Task: estimate the LAK on r2SCAN geometries result for an O atom (bonded to 1 In, 1 Ga and 1 Zn at 1.82 to 2.16 Å) in low-density non-crystalline InGaZnO4 (mass density 5.24 g/cm³) (defect-free, quenched sample 7) (remark: such values missed their lab check; a learned potential made the glass).
Answer: electric quadrupole coupling constant C_Q of the O-17 nucleus 3.39 MHz

Q: What does HSE06-D3(BJ)//r2SCAN+rVV10 give for the ligand transfer O* + SO2Cl2 → O-SO2Cl* + Cl*, which hands Cl to a top Si atom (originally bonded to 4 O) on a-SiO2 with 1.4 free OH/nm² (1.45 nm² cell) (remark: not checked against measurements; one patch of a glass that a learned potential made; the site is in a strained three-membered ring; the surface is metastable, as it has a lower form)?
A: The intrinsic activation energy (relative to the adsorbed reactant) is 2.42 eV, the E_TS relative to the separated reactants is 1.71 eV, the E_a,rev is 3.38 eV and the largest cumulative energy rise between any state and a later one on the reaction pathway is 2.42 eV.

Task: estimate the rev-vdW-DF2 result for SiHF3(ads) → SiHF2(ads) + F(ads) on the Rh(211) surface (remark: not checked against measurements).
Answer: Δ_rE for separately adsorbed species 0.11 eV

Task: estimate the r2SCAN+rVV10 result for antipolar o-ZrO2 (Pbca) with Ge substituted at 6.25% of the cation sites (clamped to the polar phase's (111) plane at 0% biaxial strain, in its own lowest orientation, one quasi-random Zr30Ge2O64 cell).
Answer: average volume per cation 33.57 Å3 and half the trace of the in-plane stress tensor (tensile positive) 2.3 GPa

Q: What does PBEsol on HSE06 geometries give for N on C's site next to interstitial H in C (Fd-3m) (charge +1, spin 1/2, about C3v symmetry, nucleus: C with 4 C at 1.52 to 1.54 Å, 3.66 Å from the atom with the most spin, mean of 3 alike)?
A: The A_iso(¹³C) is 8.82 MHz, the ¹³C anisotropic hyperfine parameter b (A∥ = a + 2b) is 1.69 MHz and the ∫(ρ↑ − ρ↓) dV over the atom's Voronoi cell is 0.012 electrons.

Q: What does HSE06 on r2SCAN+rVV10 geometries give for a freestanding (001)-oriented HfO2 thin film 6 cation layers thick, cut from the ferroelectric orthorhombic Pca2_1 phase (polar axis c, with 3 H2O taken up on each face and 1 × (H⁺ taken off on the positive face and H⁺ added on the negative face) per 26 Å² cell) (remark: not checked against measurements)?
A: The surface energy (mean of both faces, relative to the crystal and free H2O at 0 K) is -0.38 J/m^2, the energy above the monoclinic bulk (space group P21/c), with H2O referenced to the free molecule at 0 K is -30.4 meV per cation and the energy of the uncleaved crystal above the bulk monoclinic phase (space group P21/c) is 72.4 meV per cation.

Task: estimate the HSE06 (partly with r2SCAN force constants) + T-matrix and Boltzmann transport result for Sb on Zn's site in wurtzite ZnO (P63mc) (charge +3, no free-carrier scattering, 1e20 defects/cm³, averaged over directions) (remark: the same calculation in r2SCAN missed its lab check on dopants that give free carriers; the change in the bonds probably reaches beyond the atoms calculated).
Answer: lattice thermal conductivity at 300 K with defect scattering from the mass difference only 44.5 W/(m·K)

Task: estimate the r2SCAN result for an In atom (bonded to 6 O; 3.59 Å from the defect) at an O vacancy (charge +2; the missing O was bonded to 1 In and 2 Zn; nearest metals Zn at 2.2 Å, Zn at 2.3 Å, In at 2.4 Å, Zn at 3.1 Å and In at 3.1 Å) in a-InGaZnO (In:Ga:Zn = 2:1:3) (remark: such values missed their lab check, which had only other elements; a learned potential made the glass).
Answer: C_Q(¹¹⁵In) 198 MHz and asymmetry parameter η of the electric field gradient tensor 0.88

Q: What does r2SCAN give for tetragonal (P42/nmc) HfO2 with uncompensated vacancies on 4.69% of the O sites (stress-free, Hf32O61 cell) (remark: the same calculation in r2SCAN+rVV10 missed its lab check; the tetragonal cell has distorted in this method)?
A: The relative energy (polar Pca2_1 phase = 0) is 68.4 meV per formula unit.

Task: estimate the optB88-vdW//rev-vdW-DF2 result for the reaction SiH3N(C(CH3)(NCH3))(CH3)* → Me-amd* + SiH3* on Ru(0001) (Me-amd: N,N'-dimethylacetamidinate) (remark: the same calculation in rev-vdW-DF2 missed its lab check; it probably has a faster way to split; only an estimate, as no saddle converged; a reactant or product has no intact minimum).
Answer: transition-state energy relative to the gas-phase reactant -2.72 eV

Task: estimate the r2SCAN result for polar orthorhombic (Pca21) ZrO2 with Sr on 3.12% of the cation sites and compensating vacancies on 1.56% of the O sites ((111) film at -2% biaxial strain, one quasi-random Zr31SrO63 cell) (remark: not checked against measurements).
Answer: a-axis lattice constant 5.251 Å, b lattice parameter 5.042 Å and cell length c 5.089 Å

Q: What does transition-state theory on optB88-vdW//r2SCAN+rVV10 (no better than guessing on published processes) give for the initial uptake of tricarbonyl(trimethylenemethane)ruthenium after the inhibitor 3-hexyne (100 Pa; a layer with a one-molecule gap in each cell wherever it stays) on bare Ru(0001) surface relative to amorphous TiO2 with 4.1 OH nm⁻² (precursor at 10 Pa) (remark: r2SCAN+rVV10 missed its lab check on sticking probabilities; first steps on ideal surfaces, not a film's selectivity; one patch of a glass that a learned potential made; this approach missed its lab check on selectivity; uptake on Ru(0001) is rough; uptake on TiO2 is rough)?
A: The log10 uptake rate on Ru(0001) minus log10 uptake rate on TiO2 at 150 °C is -8.2 and the log10 uptake rate on Ru(0001) minus log10 uptake rate on TiO2 at 250 °C is -6.5.

Q: What does r2SCAN give for an O atom (bonded to 3 In and 1 Zn; 3.59 Å from the defect) at interstitial H (charge -1; as a hydroxyl; nearest metals In at 2.5 Å, Zn at 2.7 Å, In at 2.7 Å, In at 2.8 Å and Zn at 3.1 Å) in a-InGaZnO (In:Ga:Zn = 3:1:1) (remark: such values missed their lab check; a learned potential made the glass; it may ionize in a larger cell; metals trap two of the electrons, and in HSE06 such forms are almost never as stable as charge +1)?
A: The electric quadrupole coupling constant C_Q of the O-17 nucleus is 2.08 MHz and the asymmetry parameter η of the electric field gradient tensor is 0.08.

Q: What does binary-encounter-Bethe (BEB) theory on Hartree-Fock orbitals with an ωB97M-V threshold give for gaseous SiMe2(NC4H8) (name: dimethyl(pyrrolidino)silicon) (remark: not checked against measurements)?
A: The total EI cross section (50 eV) is 20.2 Å², the total EI cross section (70 eV) is 21.2 Å², the total EI cross section (100 eV) is 20.6 Å², the total EI cross section (200 eV) is 16.1 Å², the total EI cross section (500 eV) is 9.37 Å² and the total EI cross section (1000 eV) is 5.65 Å².

Q: What does r2SCAN on r2SCAN+rVV10 geometries give for a C atom (bonded to H and 2 C) of intact adsorbed pyrrole on bare, unpassivated (001) surface of the C54 polymorph of TiSi2 (coverage 0.64 per nm²) (remark: the thin slab distorts; the surface is metastable, as it has a lower form)?
A: The Bader effective charge of carbon in the ground state is 0.08 e, the atoms-in-molecules (AIM) charge on C with the core vacancy present and its charge counted is -1.25 e and the Bader electrons gained by the adsorbate upon core-hole creation (overestimates the charge transfer) is 0.68.

Q: What does ωB97X-D3(BJ) give for gaseous SH(OiPr)⁺ (doublet, cation of: hydrido(isopropoxo)sulfur) (remark: the ion is at best metastable)?
A: The charge on the S atom from Hirshfeld population analysis (HPA) is 0.48 e, the q_Hirshfeld(terminal H on central S) is 0.14 e, the Hirshfeld charge of the isopropoxy group is 0.37 e, the Hirshfeld spin density on S is 0.63, the integrated spin density on the monoatomic H ligand of the central S (Hirshfeld partitioning) is 0.02 and the isopropoxide Hirshfeld spin population is 0.35.